Computed values

When GaSnNi4Ti2 (P4/mmm) is calculated with HSE06, the calculated band gap E_g is 0.00 eV. We ran PBEsol on H-type La2Si2O7 (P-1) and found that its calculated band gap E_g is 4.84 eV.